[r²SCAN+rVV10] TaCaNaS4 (P21/m, #11): formation energy = -1.53 eV per atom
[DFT-r2SCAN] Hf3CSb (Cmcm): field gradient Vzz (C) = -0.41 ×10²¹ V/m², field gradient's asymmetry (C) = 0.76, field gradient Vzz (Sb) = -6.58 ×10²¹ V/m², field gradient's asymmetry (Sb) = 0.82, quadrupole coupling size (Sb) = 86.4 MHz, highest NQR line (Sb) = 23.5 MHz
[r²SCAN + spin-orbit coupling] CsRb2Ca2Cl7 (I4/mmm): valence spin splitting = 0.00 meV, valence spin splitting coefficient α = 0.00 eV Å, conduction spin splitting = 0.00 meV, conduction spin splitting coefficient α = 0.00 eV Å
[DFT-r2SCAN] GaRu2La2 (C2/c, #15), 99Ru Mössbauer spectrum: isomer shift against Ru metal (Ru) = -0.11 mm/s, quadrupole coupling (Ru) = -0.93 mm/s, field gradient Vzz (Ru) = -12.0 ×10²¹ V/m², field gradient's asymmetry (Ru) = 0.76
[r²SCAN shifted to the HSE06 gap] CdCa2N2 (I4/mmm, #139): refractive index at long wavelengths = 2.54, electronic permittivity = 6.43, refractive index at 589 nm = 2.93, birefringence at long wavelengths = 0.586, birefringence at 589 nm = 0.861, onset of direct absorption at 1 per μm = 2.07 eV
[DFT-r2SCAN] Ag2Mg2Y (I4/mmm, #139): field gradient Vzz (Y) = 4.07 ×10²¹ V/m², field gradient's asymmetry (Y) = 0.00, field gradient Vzz (Mg) = -0.73 ×10²¹ V/m², field gradient's asymmetry (Mg) = 0.00, quadrupole coupling size (Mg) = 3.51 MHz, highest NQR line (Mg) = 1.05 MHz
[r²SCAN+rVV10] Sn2In2KBr7 (Imm2, #44): electron effective mass = 0.70 electron masses
[DFT-r2SCAN] GaBeCuSe3 (Cm, #8): elastic constant (C44) = 45.1 GPa, elastic constant (C55) = 41.3 GPa, elastic constant (C66) = 29.5 GPa, elastic constant (C15) = -1.9 GPa, elastic constant (C25) = -10.5 GPa, elastic constant (C35) = 15.6 GPa
[r²SCAN+U] Pu2MgBa3O9 (P-3m1, #164): formation energy = -3.16 eV per atom
[r²SCAN+rVV10] Bi3Pd2Ba2 (Cmcm, #63): resistivity times mean free path along worst axis = 76.5 ×10⁻¹⁶ Ω m²
[r²SCAN+rVV10] Ba5Sb2OSe (P4/mmm): bulk over shear modulus = 1.71, longitudinal sound speed = 3.63 km/s, transverse sound speed = 2.08 km/s, mean sound speed = 2.31 km/s, Debye temperature = 207 K, minimum lattice thermal conductivity = 0.39 W/(m K)
[DFT-r2SCAN] PbTh7 (Fm-3m, #225): mean Bader charge (Th) = 0.20 e, mean Bader charge (Pb) = -1.37 e
[DFT-r2SCAN] Mg5Tl2 (Ibam): resistivity times mean free path along worst axis = 17.5 ×10⁻¹⁶ Ω m²
[r²SCAN + spin-orbit coupling] Tl4K2O7 (P-31m, #162): valence spin splitting = 0.00 meV, valence spin splitting coefficient α = 0.00 eV Å, conduction spin splitting = 0.00 meV, conduction spin splitting coefficient α = 0.00 eV Å
[DFT-r2SCAN] AlGa2CuCa (I-4m2, #119): mean Bader basin volume (Ca) = 14.0 Å³, mean Bader basin volume (Cu) = 17.6 Å³, mean Bader basin volume (Ga) = 24.6 Å³, mean Bader basin volume (Al) = 10.8 Å³
[r²SCAN+rVV10 shifted to the HSE06 gap] RbUTeSe (R3m): refractive index at long wavelengths = 2.72, electronic permittivity = 7.41, refractive index at 589 nm = 1.92, birefringence at long wavelengths = 0.603, birefringence at 589 nm = 0.435, onset of direct absorption at 1 per μm = 1.08 eV
[r²SCAN+U+rVV10 shifted to the HSE06 gap] Fe2KCl6 (P-1, #2): computed onset above band gap = 0.12 eV, onset of direct absorption at 10 per μm = 3.10 eV, direct absorption at 589 nm = 0.81 per μm, efficiency of an ideal solar cell 0.5 μm thick by direct absorption = 20.8 %
[r²SCAN+rVV10] K2UTiSe4 (P2/m): energy above hull = 14 meV/atom, cohesive energy = 4.47 eV/atom, density = 5.23 g/cm³, formation energy with spin-orbit coupling = -1.523 eV/atom
[DFT-r2SCAN] Cu3Au-type PbPt3: states at the Fermi level = 0.29 per eV per atom
[DFT-r2SCAN] NaLuZn2F8 (I422): energy above hull = 48 meV/atom, cohesive energy = 4.51 eV/atom, density = 5.54 g/cm³
[DFT-r2SCAN] InZn7Ba2 (P-4m2, #115): quadrupole coupling size (In) = 134 MHz, highest NQR line (In) = 22.3 MHz
[r²SCAN+U] FeNa2O3 (P-1, #2): hole mass (at 16° from [1−10]) = 5.4 m_e, hole mass (at 6° from [110]) = 12 m_e, hole mass (at 13° from c) = 19 m_e
[DFT-r2SCAN] Zn2Cu8Mg (Immm, #71): nearest neighbours (Cu–Cu) = 2.48 Å, nearest neighbours (Cu–Zn) = 2.52 Å, nearest neighbours (Mg–Cu) = 2.69 Å
[DFT-r2SCAN] CrNi3P4 (Pm): magnetic moment = 0.00 μB per atom